crystal & space group & method & energy of formation [eV/atom] \\
\hline
orthorhombic V₂NbO₆ & Pmn2₁, #31 & r²SCAN & -2.75 \\
Li4Cd2As2S & P-3m1 & r2SCAN+rVV10 & -0.83 \\
Sc3Ni6Al2 & Im-3m & r²SCAN & -0.59 \\
Ti7Pt6Cu3N3 & Pm-3m & r²SCAN & -1.05 \\
cubic Mg₇Si₂As₂ & Fd-3m, #227 & r2SCAN+rVV10 & -0.41 \\
monoclinic Cd₈Cu₁₆PbSi₇Te₈S₂₄ & Cm, #8 & r2SCANh & -0.53 \\
monoclinic Hg₈Cu₁₆BiSi₇Te₃₁I & Cm, #8 & HSEsol & -0.21 \\
tetragonal Pa₄PmNd₃O₁₆ & P-4m2, #115 & r²SCAN & -3.94 \\
trigonal Cu₂KSb & P-3m1, #164 & vdW-DF3-opt2 & -0.10 \\
Ca16Bi12Sc15TaS20 & R3m & r2SCAN+rVV10 & -1.73 \\
monoclinic W₉O₂₅ & P2/m, #10 & HSE & -2.09 \\
orthorhombic Be₂CdMgS₄ & C222₁, #20 & r²SCAN & -1.15 \\
monoclinic Cs₂NH₂ & C2, #5 & r2SCAN+rVV10 & -0.33 \\
tetragonal In₂P₃N₇ & P-42₁m, #113 & r²SCAN & -0.42 \\
rhombohedral In₃Pt₄Ge₄ & R-3m, #166 & DFT-LDA & -0.37 \\
triclinic SrBi₆O₂₀P₄ & P-1, #2 & r²SCAN & -2.10 \\